Simulation summary

According to PBEsol+D3(BJ), KNaTl2Cl8 [I-4] (remark: doubtful) has a direction-averaged hole mass mh (harmonic mean) of 2.620 mₑ.
At the r2SCAN level, rhombohedral PbHg2Zn2Se5 [No. 160] (remark: doubtful: the gap is so narrow that the bands may be inverted) shows a direction-averaged hole mass mh (harmonic mean) of 0.145 mₑ.
At the r2SCAN level, orthorhombic thallium lead trichloride (TlPbCl3) [No. 62] shows a direction-averaged hole mass mh (harmonic mean) of 0.897 mₑ.
At the r2SCAN level, CaInAlSe4 [I-4] (+2% biaxial strain in the (100) plane, other dimensions held) (remark: doubtful) shows a direction-averaged hole mass mh (harmonic mean) of 1.364 mₑ.
According to r2SCAN+rVV10, rhombohedral BFO (shear strain of +3.6% between the [0001] and [11-20] directions) (remark: doubtful) has a direction-averaged hole mass mh (harmonic mean) of 1.710 mₑ.
At the rVV10 level, triclinic C8H16N2O8S2 [No. 2] (remark: doubtful) shows a direction-averaged hole mass mh (harmonic mean) of 8.605 mₑ.
According to PBEsol, tetragonal LiAg2TaSe4 [No. 82] (uniaxial [100] strain of -4.5%) (remark: doubtful) has a direction-averaged hole mass mh (harmonic mean) of 1.479 mₑ.
At the rSCAN level, monoclinic silicon (Si) [No. 12] (ε_biax = +2.4% in the (010) plane) shows a direction-averaged hole mass mh (harmonic mean) of 0.245 mₑ. Measurements on unstrained Si (Fd-3m) find a hole mass of 0.49 m_e (300 K).
At the PBEsol level, monoclinic Li2CrBr4 [No. 12] shows a direction-averaged hole mass mh (harmonic mean) of 3.208 mₑ and a maximum local spin moment of 3.390 Bohr magnetons.
According to rVV10, rhombohedral COSe [No. 160] (at p = 2 GPa) has a direction-averaged hole mass mh (harmonic mean) of 1.739 mₑ.
At the SOGGA level, LiBiSi2O6 [R3] shows a direction-averaged hole mass mh (harmonic mean) of 1.158 mₑ.
According to rVV10, triclinic C16H10ZnN4O2 [No. 2] has a direction-averaged hole mass mh (harmonic mean) of 2.590 mₑ.
At the r2SCAN+SOC level, orthorhombic CdHgS2 [No. 33] (ε_biax = +0.75% in the (001) plane) shows a direction-averaged hole mass mh (harmonic mean) of 0.307 mₑ.
According to r2SCAN, orthorhombic ZnAlNO [No. 26] has a direction-averaged hole mass mh (harmonic mean) of 0.984 mₑ.
At the PBEsol level, K2BaCd2S4 [C2/m] (remark: doubtful) shows a direction-averaged hole mass mh (harmonic mean) of 1.054 mₑ.
At the r2SCAN level, rhombohedral Pb7S2Se2Te3 [No. 166] shows a direction-averaged hole mass mh (harmonic mean) of 0.151 mₑ.
At the r2SCAN+D3(BJ)+SOC level, monoclinic CI3F3Si [No. 12] (at p = 4.5 GPa) shows a direction-averaged hole mass mh (harmonic mean) of 1.385 mₑ.
At the rVV10 level, C16H8O3 [P212121] (remark: doubtful) shows a direction-averaged hole mass mh (harmonic mean) of 6.165 mₑ.
According to PBEsol, orthorhombic Sr2ZrPbO6 [No. 51] has a direction-averaged hole mass mh (harmonic mean) of 2.501 mₑ, a highest phonon frequency at q = 0 for the cell used in the calculation of 720.4 cm-1 and an energy relative to the ordered C2/m structure of 2.417 meV atom⁻¹.
According to r2SCAN+D3(BJ)-ATM, monoclinic C2H6O6 [No. 14] (remark: doubtful) has a direction-averaged hole mass mh (harmonic mean) of 1.720 mₑ.
According to r2SCAN+rVV10, C2H7NS [Cc] has a direction-averaged hole mass mh (harmonic mean) of 1.295 mₑ.
At the PBEsol+U level, rhombohedral AuScO2 [No. 166] shows a direction-averaged hole mass mh (harmonic mean) of 0.341 mₑ, a modulus of rigidity (Hill average) of 44.07 GPa, an isotropic Young's modulus in the Voigt–Reuss–Hill (VRH) scheme of 120.4 GPa, an elastic modulus C11 of 210.9 GPa and an elastic modulus C12 of 76.59 GPa.
According to rev-vdW-DF2, LiYI4 [P-1] has a direction-averaged hole mass mh (harmonic mean) of 0.795 mₑ and an energy relative to the ordered P2/m structure of -4.260 meV atom⁻¹.
At the LMBJ level, rhombohedral Mg3Ga2O6 [No. 160] (constrained to the Mg3In2O6 lattice) (remark: doubtful) shows a direction-averaged hole mass mh (harmonic mean) of 3.772 mₑ.